We ran vdW-DF-cx on neutral Bi_Au (site 2 of 2) in monoclinic AuBiO2 (space group C2/m, monoclinic) (supercell of 32 atoms) (remark: doubtful: the moment doesn't fit the electron count, so bands are partly filled on this k-mesh) and found that its net spin moment of the cell is 1.333 μB and its largest spin moment on one atom is 0.631 μB.
We ran PBEsol on Au_Cu (next to 4 Ag and 8 Al) in orthorhombic AgCu3Al12 (space group Fmmm, orthorhombic) (1 in every 6 substituted) (remark: doubtful: it relaxed to a cell whose proportions differ from the given one's by over 8%) and found that its density of states within about 0.4 eV of the Fermi level is 0.294 states/eV per atom.
When orthorhombic Zr2Ru3NiGe3 (space group Amm2, orthorhombic) is calculated with PET-OMat-S (machine-learned potential), the shear modulus (Hill average) is 61.40 GPa, the Young's modulus (Hill average) is 165.1 GPa, the highest zone-centre vibration of the computed cell is 280.2 cm⁻¹, the Poisson's ratio (Hill average) is 0.344, the longitudinal speed of sound in a polycrystal is 5.389 km/s and the transverse speed of sound in a polycrystal is 2.627 km/s.
When Co2AlSi (space group Fm-3m) is calculated with PBEsol, the density of states within about 0.4 eV of the Fermi level is 0.469 states/eV per atom, the spin polarisation near the Fermi level is 18.09 % and the largest spin moment on one atom is 0.597 μB.
We ran PBEsol on the (10-10) surface of TiNbFe4 (space group P-3m1) (12.1 Å film) (remark: doubtful) and found that its mean distance to the nearest neighbour is 2.424 Å, its distance between the film's outermost nuclei is 10.84 Å and its shortest distance between two atoms is 2.245 Å.
We ran r2SCAN+D3(BJ) on Bi_Ti (6-fold site) in rhombohedral LiScTi2O6 (space group R3, rhombohedral) (1 in every 8 substituted) and found that its net spin moment of the cell is 1 μB and its largest spin moment on one atom is 0.151 μB.
When the monoclinic Zn5S2SeTe2 (0 1 0) surface (space group Cm, monoclinic) (thickness t = 8.1 Å) is calculated with GAM (remark: doubtful: it includes the strain energy of another functional's geometry), the surface energy is 0.2 J/m2.
We ran HSE06 on neutral V_In (site 3 of 8) in a sheet of In4Se3S (32-atom supercell, referenced to the pure elements) (remark: doubtful: it includes the strain energy of another functional's geometry) and found that its formation energy is 3.0 eV.
When the (100) surface of Mg2Cd3S5 (space group I-4m2) (4.1 Å film) is calculated with r2SCAN, the computed smallest direct gap is 2.902 eV.
When trigonal K2AgVCl6 (space group P-3m1, trigonal) is calculated with HSE06, the largest spin moment on one atom is 1.908 μB.
We ran r2SCAN+SOC on the monoclinic Pd6Au2Ag (0 0 1) surface (space group C2/m, monoclinic) (thickness t = 7.9 Å) and found that its density of states within about 0.2 eV of the Fermi level is 1.111 states/eV per atom.
We ran PBEsol on the (101) surface of Ca5Pd4Ag (space group P4/mmm) (10.3 Å film) and found that its density of states within about 0.2 eV of the Fermi level is 0.506 states/eV per atom.